Calculated properties

Task: estimate the ωB97M-V/SMD//B3LYP-D4 result for the cleavage of the Si–Br bond in the Si(SiH₃)₃–Br cluster model of halogen-etched silicon by OH⁻ in aqueous solution (4 further explicit waters, etchant at 1 mol/L, direct path with no adduct) (remark: this method missed its lab check; no saddle was found, so a constrained structure stands in for it).
Answer: Gibbs energy of activation Δ‡G at 25 °C referenced to the separated reactants (Si–O bond making, Si–Br bond breaking, hydrogen transfer) 30.6 kJ mol⁻¹

Task: estimate the ωB97M-V/C-PCM//B3LYP-D4 result for the Ge-Ge bond of the germanium cluster model Ge(GeH₃)₃-GeH₃ undergoing oxidation by H₂O₂ plus HCl in aqueous solution (3 further explicit waters, etchant at 1 mol/L, its parts already together, one-step oxidation) (remark: this method missed its lab check; probably too high, as this functional overestimates saddles with a long O-O bond).
Answer: Gibbs energy of the transition state relative to the separated reactants (2 Ge-O bonds form, Ge-Ge breaks and O-O breaks, 25 °C) 153.5 kJ mol⁻¹

Task: estimate the ωB97M-V/C-PCM//B3LYP-D4 result for the aqueous cleavage of the Ta-O bond of TaO(OH)2-OTaO(OH)2 (a cluster model of Ta2O5) by water (helped by NH3) (3 further explicit waters, etchant at 1 mol/L, hydrolysis) (remark: this method missed its lab check; no saddle was found, so a constrained structure stands in for it; includes the metal's uptake of water; the metal may hold too few waters; forms with a further bridge, which can be much lower, were left out).
Answer: activation free energy ΔG‡ for breaking the Ta-O bond at 25 °C (referenced to infinitely separated reactants) -87.4 kJ mol⁻¹

Task: estimate the PBE0-D3(BJ)/SMD//B3LYP-D4 result for the aqueous cleavage of the In-O bond of InF2(H2O)-OIn(OH)2(H2O) (a cluster model of In2O3) by OH⁻ (3 further explicit waters, etchant at 1 mol/L, hydrolysis) (remark: this method missed its lab check; includes the metal's uptake of water; the metal may hold too few waters; forms with a further bridge, which can be much lower, were left out).
Answer: activation free energy ΔG‡ for breaking the In-O bond at 25 °C (referenced to infinitely separated reactants) -50.1 kJ mol⁻¹

Q: What does ωB97M-V/C-PCM//B3LYP-D4 give for hydrolysis of the Sn–O bond in the SnO₂ cluster model Sn(OH)₃-OSn(OH)₃ by H2O in aqueous solution (6 further explicit waters, in pure water, hydrolysis) (remark: this method missed its lab check; includes the metal's uptake of water; the metal may hold too few waters; forms with a further bridge, which can be much lower, were left out)?
A: The activation free energy ΔG‡ for breaking the Sn-O bond at 25 °C (referenced to infinitely separated reactants) is -74.6 kJ mol⁻¹ and the relative free energy of the product complex (PC) at 25 °C, with the sum of the isolated reactants set to zero is -98.8 kJ mol⁻¹.

Task: estimate the PBE0-D3(BJ)/SMD//B3LYP-D4 result for the aqueous oxidation of the Si-Si bond of SiH2(SiH3)-SiH3 (a cluster model of silicon) by H2O2 with HCl (3 further explicit waters, etchant at 1 mol/L, its parts already together, one-step oxidation) (remark: this method missed its lab check).
Answer: ΔG_TS relative to separated reactants, 2 Si-O bond formations, Si-Si scission, O-O scission and transfer of 2 H, 25 °C 125.3 kJ mol⁻¹

Q: What does ωB97M-V/SMD//B3LYP-D4 give for the aqueous Si-Si bond oxidation reaction Si(SiH₃)F₂-SiH₃ + H₂O₂ (cluster model of silicon) (no further explicit waters, etchant at 1 mol/L, one-step oxidation) (remark: this method missed its lab check; a closed shell was kept, though an open one is lower; probably too high, as this functional overestimates saddles with a long O-O bond)?
A: The free-energy barrier relative to infinitely separated reactants, 2 Si-O bonds form, Si-Si breaks, O-O breaks, H transfer, 25 °C is 137.4 kJ mol⁻¹.

Q: What does PBE0-D3(BJ)/SMD//B3LYP-D4 give for the Si(SiH₃)₃-H + HOCl reaction (aqueous Si-H oxidation, cluster model of Si) (3 further explicit waters, etchant at 1 mol/L, one-step oxidation) (remark: this method missed its lab check)?
A: The Gibbs energy of the transition state relative to the separated reactants (Si-O forms, H-O forms, Si-H breaks, O-Cl breaks and H transfer, 25 °C) is 113.5 kJ/mol.

Q: What does r2SCAN-D4/SMD//B3LYP-D4 give for Ge–Sn bond oxidation by peracetic acid in water (GeH₂(OH)–SnH₃ cluster model of GeSn) (3 further explicit waters, etchant at 1 mol/L, one-step oxidation) (remark: this method missed its lab check)?
A: The G_TS − G_reactants (separated reactants) for forming Ge-O and Sn-O, breaking Ge-Sn and O-O and transferring H, at 25 °C is 87.7 kJ mol⁻¹.

Task: estimate the ωB97M-V/SMD//B3LYP-D4 result for the aqueous cleavage of the W-O bond of WO2(OH)-OWO2OH (a cluster model of WO3) by OH⁻ (4 further explicit waters, etchant at 1 mol/L, hydrolysis) (remark: this method missed its lab check; includes the metal's uptake of water; the metal may hold too few waters; forms with a further bridge, which can be much lower, were left out).
Answer: activation free energy ΔG‡ for breaking the W-O bond at 25 °C (referenced to infinitely separated reactants) -87.0 kJ mol⁻¹ and relative free energy of the product complex (PC) at 25 °C, with the sum of the isolated reactants set to zero -99.8 kJ mol⁻¹